{"compound": "Al3Co4Ni2", "space_group": "P-3m1, trigonal", "method": "EAM (force field)", "remark": "without LO-TO splitting", "highest optical phonon frequency at Γ [cm⁻¹]": 339}
{"compound": "delafossite CuO2Y", "space_group": "R-3m, rhombohedral", "system": "+3% (0001) biaxial strain", "method": "OFR2", "calculated electronic band gap [eV]": 2.60, "experimental value": "unstrained CuO2Y (phase not stated): optical gap 3.5 eV"}
{"compound": "Hf2SSe5Sn", "space_group": "Cm, monoclinic", "method": "DFT-LDA", "remark": "doubtful: it includes the strain energy of another functional's geometry", "heat of formation [eV per atom]": -0.98}
{"compound": "AgCu4NiSn2", "space_group": "Pm, monoclinic", "method": "r²SCAN", "calculated electronic band gap [eV]": 0.00}